DFT results

compound & space group & case & functional & remark & result \\
\hline
the reaction WBr5(g) + 9/2 SiH3CH3(g) → WSi2(s) + 5/2 SiBr2(g) + 27/4 H2(g) + 9/2 CH3(g) & - & - & ωB97M(2) with measured sublimation enthalpies and rev-vdW-DF2's formation energy of the solid & the same calculation in ωB97M-V missed its lab check & enthalpy of reaction at 298 K 8.87 eV \\
CHF3 adsorbed on hydroxylated rutile SnO2(110), with 4.7 terminal OH and 4.7 bridging OH per nm² & - & coverage 0.78 per nm², intact & r²SCAN+rVV10 & - & E_def,surf 0.04 eV; adsorbate deformation energy 0.01 eV; adsorbate-surface interaction energy E_int at the adsorbed geometry -0.38 eV; change in nonlocal dispersion energy on adsorption -0.17 eV; change in vibrational zero-point energy (ZPE) due to adsorption 0.02 eV; top harmonic vibrational wavenumber of the adsorbate 3153 cm^-1 \\
an adlayer of CH on Mo(110) & - & 1.12 nm² cell & optB88-vdW//rev-vdW-DF2 & - & adsorbate formation energy averaged over the layer, 14.3 nm⁻², with chemical potentials set by CH4(g) and H2(g) 1.15 eV \\
a Si dangling bond (backed by two O and one Si) near the interface of SiO2 on Si(001) (model 2) & - & 0.9 Å into the amorphous SiO2 from interface 1, Fermi level at the VBM of Si, against H2 molecules & r²SCAN & one site in one model; a nearby site is lower; a lower state of another sort isn't counted; not checked against measurements & defect formation energy at charge 0, measured from the H-passivated configuration of the site 1.42 eV; defect formation energy at charge -1, measured from the H-passivated configuration of the site 2.47 eV \\
Ru & P63/mmc & carbon interstitial & r²SCAN & - & defect relaxation volume (216-site supercell) 8.3 Å³; shortest defect–Ru distance 2.00 Å; Q_Bader(C), defect atom -0.90 e \\
wurtzite GaN & P63mc & interstitial F, charge 0, spin 1/2, about Cs symmetry, nucleus: N with 4 Ga at 1.93 to 1.97 Å, 2.72 Å from the atom with the most spin & HSE06 & this charge is never the stable one & isotropic hyperfine parameter A_iso of ¹⁴N 14.7 MHz; b(¹⁴N) in A∥ = a + 2b 4.30 MHz; ¹⁴N quadrupole coupling constant e²qQ/h 0.26 MHz; nuclear quadrupole coupling asymmetry η 0.28; net spin within the atom's Voronoi cell 0.078 electrons; s-orbital spin population in the atom's PAW sphere 0.006 electrons \\
InGaZnO4 in the amorphous phase & - & O atom (neighbours Ga at 1.90 Å (which has 4 O), Zn at 2.14 Å (4 O), In at 2.18 Å (4 O), Zn at 2.22 Å (4 O); 2.51 Å from the defect) at an O vacancy (charge +2; the missing O was bonded to 1 Ga and 3 Zn; nearest metals Zn at 2.1 Å, Zn at 2.1 Å, Ga at 2.1 Å, Zn at 2.3 Å and Ga at 3.1 Å) & HSE06 on r²SCAN geometries & such values missed their lab check; a learned potential made the glass; the sign means little, as η is near 1 & ¹⁷O QCC (C_Q) 2.62 MHz; asymmetry parameter of the nuclear quadrupole interaction 0.94 \\
gas-phase reaction ZrCpCl3 → ZrCl3 + Cp & - & - & a collision-limit estimate on ωB97M-V//PBE0-D3(BJ) & not checked against measurements & upper bound on log10(k∞/s⁻¹) at 200 °C -24.8; upper bound on log10(k∞/s⁻¹) at 300 °C -16.9; upper bound on log10(k∞/s⁻¹) at 400 °C -11.4 \\
Si(111), with one H on each top Si atom & - & etch step (*Si)GeH2(OH) → *SiH + GeH(OH)(g) (GeH(OH) leaving), 1.15 nm² cell & RPBE//r²SCAN+rVV10 & r2SCAN+rVV10 missed its lab check on desorption & energy change on reaction to the separated products 0.78 eV; E_des of the gaseous product -0.19 eV \\
vapor-phase ligand metathesis of TiI4 with Si2H6 giving TiHI3 and SiH3SiH2I & - & - & PBE0-D3(BJ)//ωB97X-D3(BJ) & not checked against measurements & ΔrH(298 K) 93.3 kJ mol⁻¹ \\
Al3Sc & Pm-3m & Pd substituting for Sc at the (111) coherent twin boundary, twin and matrix are mirror images & r²SCAN (VASP) & not checked against measurements; the reference site may not be converged; a lower structure may be missing & E_seg at the site nearest the fault plane, negative for binding -0.087 eV; E_seg at the most stable site near the fault, negative for binding -0.210 eV; change in the fault energy per 1% of sites (of the Sc sites, estimated for a dilute random solution) -2.6 mJ/m² \\
TiO2 glass & - & reaction Ti-O + NH3 → Ti-NH2 + H-O of one molecule with one Ti-O bond, scission of a representative 2.02 Å bond, with 6 O around the attacked titanium and 3 Ti around the leaving oxygen, whose other bonds lie 109° and 129° from it & transition-state theory on r²SCAN+rVV10 & not checked against measurements; a learned potential made the glass; other bonds change too; may be several orders of magnitude too high; the search is unsure in glasses with a metal; rough, as the saddle's unstable mode wasn't resolved; the attacked bond doesn't fully break; no tunnelling or back reaction & log10 of the first-order rate constant in s⁻¹ at 25 °C for a molecule adjacent to the bond -0.7; log10 per-bond rate (s⁻¹, equilibrated with 1 bar of gas, 25 °C) -36.5 \\
pair of neighboring Se vacancies in the same atomic plane of a freestanding InSe monolayer & - & - & rev-vdW-DF2 & not checked against measurements & ΔEf (q = 0, solid Se reference) 4.01 eV; E_form of the neutral defect, In-rich 2.23 eV; E_form of the neutral defect, Se-rich 4.01 eV \\
polar orthorhombic (Pca21) HfO2 with La on 6.25% of the cation sites, Sc on 6.25% of the cation sites and compensating vacancies on 3.12% of the O sites & - & stress-free, one quasi-random Hf28La2Sc2O62 cell, uniform polarization reversal through the tetragonal structure & LDA & the same calculation in r2SCAN+rVV10 missed its lab check; the tetragonal structure is no minimum here, so the path may pass by others; real films switch at far lower fields & ideal coercive field from the steepest point of the switching energy profile, forward 12.2 MV/cm; homogeneous-switching coercive field from the path's steepest slope, backward 8.1 MV/cm \\
interstitially dissolved O at the Σ3 (112)[1-10] symmetric tilt grain boundary in CsCl-type NiAl & - & solute coverage of 2.49 nm⁻² & r²SCAN + Landauer transport & this method missed its lab check on pure metals' clean boundaries & added area-specific resistance vs. the undoped boundary 0.264 fΩ m²; specific resistance 0.554 fΩ m²; mean probability of electron backscattering at the interface 36.7 %; Landauer–Büttiker conductance per unit area 0.6622 ×10¹⁵ S/m² \\
Pb-doped tetragonal (P42/nmc) HfO2 with Pb on 6.25% of cation sites and compensating vacancies on 3.12% of O sites & - & 0 GPa, Hf30Pb2O62 quasirandom supercell, single configuration & LDA & the same calculation in r2SCAN+rVV10 missed its lab check; the tetragonal cell is distorted, and is tetragonal only on average & εr^S (static, mean) 27.3; lowest principal static κ at fixed strain 24.5; median principal value of the static relative permittivity tensor, constant strain 26.4; largest principal static dielectric constant at fixed strain 31.1 \\
ScF3(100) at its fivefold site & - & reaction Sc(Me2amd)2* + F* + H(Me2amd)(g) → Sc(Me2amd)3* + HF(g) (Me2amd = N,N'-dimethylacetamidinate) at a top Sc atom (originally bonded to 5 F), surface area of 1.62 nm² per cell & RPBE//r²SCAN+rVV10 & not checked against measurements; a state may be metastable; crowded by its periodic images; includes a rearrangement of the surface & reaction energy of ligand uptake 2.71 eV \\
bare Pt(111) surface & - & reaction HfCp2Me2 → C12H15Hf* + H* (by C-H scission; HfCp2Me2 = bis(cyclopentadienyl)dimethylhafnium), 10 Pa gas pressure, 1.07 nm² cell & transition-state theory on r²SCAN+rVV10 & this method missed its lab check on sticking probabilities; a lower, reacted state exists; its electronic state is in doubt; with estimated vibrations & Arrhenius Ea of the reaction from the adsorbed state at 250 °C 0.08 eV; log10 of the prefactor of the reaction from the adsorbed state in s⁻¹ at 250 °C 12.8; log10[k(250 °C)/s⁻¹] for the adsorbed precursor state reacting 12.0; log10 of the backward rate constant (s⁻¹) at 250 °C 4.5; log10 of the fraction of impinging molecules that react at 250 °C 0.0 \\
amorphous In-Ga-Zn-O (In:Ga:Zn = 2:2:1) & - & O atom (bonded to 2 In and 1 Ga; 3.40 Å from the defect) at interstitial H (charge +1; as a hydroxyl; nearest metals Ga at 2.5 Å, Zn at 2.6 Å, In at 2.8 Å, In at 2.8 Å and In at 3.0 Å) & r²SCAN & such values missed their lab check; a learned potential made the glass & ¹⁷O QCC (C_Q) 4.97 MHz; asymmetry parameter of the nuclear quadrupole interaction 0.51 \\
the gas-phase dissociative ionization e⁻ + MgBr2 → MgBr + Br⁺ + 2 e⁻ & - & - & PBE0-D3(BJ)//ωB97X-D3(BJ) & not checked against measurements & thermochemical threshold at 0 K 15.75 eV \\
insertion channel of the gas-phase SiCl2 + Al(CH3)2Cl reaction leading to Al(SiCl3)(CH3)2 & - & - & r²SCAN-D4//ωB97X-D3(BJ) & - & ΔrH(298 K) -86.1 kJ mol⁻¹ \\
gas-phase reaction V(NEt2)4 → V(NHEt)(NEt2)3 + C2H4 & - & - & transition-state theory on r²SCAN-D4//PBE0-D3(BJ) & not checked against measurements & log10 k_uni (s⁻¹) in the high-pressure limit at 200 °C -14.7; log10 k_uni (s⁻¹) in the high-pressure limit at 300 °C -9.8; log10 k_uni (s⁻¹) in the high-pressure limit at 400 °C -6.4 \\
gas-phase dissociation i-C3F7I⁺ → CF3CFI + CF3⁺ & - & parent molecule: heptafluoro-2-iodopropane & ωB97M-V//ωB97X-D3(BJ) & not checked against measurements & fragmentation energy at 0 K 2.54 eV \\
N on O's site in amorphous Ga-Zn oxide (Ga:Zn = 1:2) & - & at an O site originally bonded to Zn at 1.95 Å, Zn at 1.97 Å, Zn at 2.00 Å, Zn at 2.02 Å & r²SCAN & a learned potential made the glass; not checked against measurements, and a related check on crystals missed; a single hole may be bound too weakly; one site in one model & effective electron–electron correlation energy U 0.99 eV \\